Crystal; Symmetry; Case; Functional; Remark; Result; experiment
MgPb3O4; I4mm; -; vdW-DF-C09; doubtful: it relaxed to a cell whose proportions differ from the given one's by over 8%; average volume per atom 18.5 A^3/atom; -
ordered CdS0.8Se0.2; R3m; neutral oxygen in an interstitial position (O_{i}), cell size N_atoms = 30; PBE; -; maximum change in position of a host atom 0.626 Å; -
TiSn3S7Se; Cm; indium atom occupying a tin lattice site (InSn) (next to 6 S), site fraction 1/6; SevenNet-l3i5 (machine-learned potential); -; substitutional energy 0.17 eV; -
BiSbSe3; C2/m; two-dimensional crystal, layer number N = 1; revPBE+D3(BJ); -; electron affinity χ 4.69 eV; -
SnGeSiN4; P21/m; gallium atom occupying a tin lattice site (GaSn), site fraction 1/4; r2SCAN+rVV10; doubtful: it includes the strain energy of another functional's geometry; substitutional energy -0.23 eV; -
ordered Cs0.5Rb1.5Se3; Cm; -; PBE; -; m_e* 0.53 m₀; -
(010) TaNbO5 surface; Cm; 3.9 Å slab; PBEsol; doubtful: it includes the strain energy of another functional's geometry; E_surf 0.71 J/m^2; -
BiSbTe3; -; two-dimensional crystal; r2SCAN; -; electron affinity χ 4.19 eV; -
(001) delta-HfN surface; -; 9.1 Å slab; PBE; -; work function 2.28 eV; HfN (Fm-3m): work function 3.7 eV
ZrMoN2; P-6m2; neutral H interstitial, 32-atom cell, from the pure elements; LDA; doubtful: it includes the strain energy of another functional's geometry; defect formation energy 0.18 eV; -
AuAg3; R-3m; (11-20) surface, 5.8 Å film; PBEsol; -; E_surf 1.21 J/m^2; -
BaPbZr2O6; Amm2; neutral interstitial barium (Ba_{i}), 30-atom cell, chemical potentials of the pure elements; r2SCAN; doubtful: it includes the strain energy of another functional's geometry; defect formation energy 2.48 eV; -